Simulation summary

* indium aluminum arsenide (In$_5$Al$_2$As$_7$) (space group I-4m2, #119), Pb$_{In}$ (site 1 of 3), 1/10 substitution: MS2 (remark: doubtful: it includes the strain energy of another functional's geometry) substitution energy E$_{sub}$ 1.26 eV
* lanthanum copper oxide (space group Cmce, #64), Cr$_{Cu}$, 1/4 substitution: r²SCAN+rVV10 (remark: doubtful: it includes the strain energy of another functional's geometry) substitution energy E$_{sub}$ -3.17 eV
* zirconium niobium tin sulfide (ZrNbSn$_2$S$_8$) (space group Pm, #6), Al$_{Sn}$ (site 2 of 2), 1/8 substitution: HSE06+D3(BJ) (remark: doubtful) substitution energy E$_{sub}$ -1.61 eV
* Ba2Au4ZnGa3 (space group C222), Pb substituting for Ga (4-fold site), 1 in 9: vdW-DF-cx (remark: doubtful: it includes the strain energy of another functional's geometry) substitution energy E$_{sub}$ 0.48 eV
* Ta-Nb-Mo compound TaNb$_2$Mo$_3$ (space group Cmmm, #65), Hf$_{Mo}$ (next to 4 Mo and 4 Nb), 1/12 substitution: r2SCAN substitution energy E$_{sub}$ 0.46 eV
* Ti3Se4 (space group P63/m), Al substituting for Ti, 1 in 12: PET-OMat-S (machine-learned potential) substitution energy E$_{sub}$ 1.85 eV
* hafnium zirconium nitride (HfZrN) (space group P3m1, #156), C$_{N}$, 1/9 substitution: PBEsol substitution energy E$_{sub}$ 1.97 eV
* indium gallium arsenide (In$_2$GaAs$_3$) (space group Pm, #6), C$_{As}$ (site 3 of 6), 1/12 substitution: MACE-MPA-0 (machine-learned potential) substitution energy E$_{sub}$ 2.64 eV
* InGa3TeSe3 (space group P3m1), Sb substituting for Se (site 2 of 3), 1 in 12: r²SCAN+D3(BJ) substitution energy E$_{sub}$ 1.67 eV
* rubidium magnesium hydride (Rb$_3$MgH$_5$) (space group I4/mcm, #140), Sb$_{Mg}$, 1/4 substitution: SevenNet-l3i5+D3(BJ) (machine-learned potential) substitution energy E$_{sub}$ 1.06 eV
* Rb2BaO2 (space group C2/m), F substituting for O, 1 in 14: SevenNet-l3i5 (machine-learned potential) substitution energy E$_{sub}$ -2.83 eV
* iridium nickel silicide (IrNiSi$_4$) (space group R-3m, #166), Sb$_{Si}$ (4-fold site), 1/16 substitution: rev-vdW-DF2 (remark: doubtful: it includes the strain energy of another functional's geometry) substitution energy E$_{sub}$ 1.59 eV